Simulation summary

We ran r²SCAN on Zr2CS MAX phase and found that its average phonon frequency of the Zr atoms is 198 cm-1, its average phonon frequency of the C atoms is 529 cm-1 and its average phonon frequency of the S atoms is 286 cm-1.